Simulation summary

HSE06 ΔSCF on r2SCAN geometries run on a-In–Ga–Zn–O with cation ratio In:Ga:Zn = 2:1:2, O atom (of a hydroxyl; neighbours Zn at 1.92 Å (which has 4 O), In at 2.46 Å (4 O), In at 2.59 Å (6 O); H at 0.992 Å; 0.99 Å from the defect) at interstitial H (charge -1; as a hydroxyl; nearest metals Zn at 2.5 Å, In at 2.8 Å, In at 3.0 Å, In at 3.1 Å and Zn at 3.2 Å) (remark: a learned potential made the glass; metals trap two of the electrons, and in HSE06 such forms are almost never as stable as charge +1; without the cell's charged background, about 0.2 eV higher per unit of positive charge) finished: O 1s core-level binding energy shift relative to the O average in the defect-free film = 0.35 eV
PBEsol ΔSCF on r2SCAN geometries run on monoclinic hafnia (P21/c), S_O-Sr_Hf pair, charge 0, on the O site with 3 Hf at 2.04 to 2.14 Å, atom: O with 2 Hf at 1.99 to 2.02 Å and 1 Sr at 2.48 Å, 2.5 Å from the defect (remark: such values missed their lab check) finished: O 1s core-level shift relative to the same site in the perfect crystal = -0.68 eV, ΔEB(O 1s) relative to the perfect-crystal O site average = -0.92 eV